Formula; Space group; Case; Functional; Remark; Result
zinc-blende GaAs; F-43m; substitutional Tc impurity at the Ga site, most stable geometry for each charge state; HSE06; a doubtful electronic state; "hydrostatic strain-induced shift in formation energy for charge state q = +1 at ΔV/V = -1.5%, with EF at the valence band maximum 2 meV; hydrostatic strain-induced shift in formation energy for charge state q = +1 at ΔV/V = +1.5%, with EF at the valence band maximum -1 meV; change in defect formation energy at -2% biaxial strain in the (001) plane for charge state +1, with the Fermi level at the VBM 59 meV; change in defect formation energy at +2% biaxial strain in the (001) plane for charge state +1, with the Fermi level at the VBM 124 meV; strain-induced shift in formation energy for charge state q = +1 with EF at the valence band maximum, uniaxial stress along [110], ε = -1% 55 meV; strain-induced shift in formation energy for charge state q = +1 with EF at the valence band maximum, uniaxial stress along [110], ε = +1% 35 meV"
4H-SiC; P63mc; N on C's site next to interstitial H, in its lowest form at each charge; HSE06; "the pair may not be bound; not checked against measurements"; "hydrostatic strain-induced shift in formation energy for charge state q = +2 at ΔV/V = -1.5%, with EF at the valence band maximum -6 meV; hydrostatic strain-induced shift in formation energy for charge state q = +2 at ΔV/V = +1.5%, with EF at the valence band maximum 2 meV; change in defect formation energy at -2% biaxial strain in the (001) plane for charge state +2, with the Fermi level at the VBM 116 meV; strain-induced shift in formation energy for the lowest-energy defect orientation, uniaxial stress along [100], -1% strain, q = +2, EF = E_VBM 105 meV; strain-induced shift in formation energy for the lowest-energy defect orientation, uniaxial stress along [100], +1% strain, q = +2, EF = E_VBM 34 meV"